With rev-vdW-DF2, we obtain for the reaction Nb(N(CH3)2)* + H* → Nb* + HN(CH3)2* on Si-terminated NbSi2(10-12) (remark: this method missed its lab check) an activation barrier from the separately adsorbed reactants of 1.81 eV.

With ωB97X-D3(BJ), we obtain for the transition state of the gas-phase reaction Hf(CH3)2Cp2 + Si(OH)(NH2)3 → Hf(OSi(NH2)3)(CH3)Cp2 + CH4 (singlet path; second reactant: a molecular model of a silanol on nitride; surface modeled: silicon nitride) a H-C distance (forming bond) of 1.51 Å and a H-C Mayer bond order (forming bond) of 0.34.

With ωB97X-D3(BJ), we obtain for gaseous InH2(hmds)⁻ (doublet, anion of: (bis(trimethylsilyl)amido)dihydridoindium) a Hirshfeld charge on the In atom of 0.07 e, a Hirshfeld charge on each lone H on the central In of -0.21 e, a Hirshfeld charge on the bis(trimethylsilyl)amido ligand of -0.67 e, a Hirshfeld spin population on the In atom of 0.73, a Hirshfeld spin population on each lone H on the central In of 0.07 and a Hirshfeld spin population on the bis(trimethylsilyl)amido ligand of 0.12.

Calculations on a free-standing 0.49 nm diameter [110] nanowire of RuAl (space group Pm-3m) (6 atoms per repeat, as Al3Ru3) with r²SCAN (remark: not checked against measurements; partly reconstructed from the ideal cut; magnetic here, unlike the bulk, perhaps spuriously) yield an excess energy over the bulk crystal (0 K) of 1.981 eV/atom and an excess energy per nominal surface area (0 K) of 2.93 J/m².

Calculations on the gas-phase dissociative ionization e⁻ + CoCp(NH3) → Co(NH3)⁺ + Cp + 2 e⁻ with r2SCAN-D4//ωB97X-D3(BJ) (remark: not checked against measurements) yield a thermochemical threshold energy at 0 K of 9.71 eV.

With HSE06, we obtain for Pb_Hf in monoclinic HfO₂ (space group P2₁/c) (μ_tot(q = 0) = 0 μB, μ_tot(q = -1) = 1 μB) (remark: one charge is never the lowest (negative U); such barriers missed their lab check, and real ones can be far lower) a Marcus capture barrier (electron capture at charge 0) of 0.30 eV.

Calculations on a 6-atom copper nucleus on the clean TaC(100) surface (most stable structure located, not reacted with the substrate) with RPBE (remark: the same calculation in r2SCAN+rVV10 missed its lab check) yield a binding energy per atom against isolated adatoms (positive if bound) of 0.75 eV, an energy to detach one atom as an isolated adatom of 1.02 eV, an energy per atom relative to the bulk metal of 0.53 eV, a binding energy per atom against free atoms (positive if bound) of 2.51 eV, an energy to split into adsorbed clusters of 4 and 2 atoms of 1.16 eV and an energy to split into adsorbed clusters of 3 and 3 atoms of 1.26 eV.

With ωB97X-D3(BJ), we obtain for gaseous TaF2 (name: tantalum difluoride) (remark: a ground state's spin is unsure) a Ta-F distance (center to ligand) of 1.890 Å and a F-Ta-F angle of 180 degrees.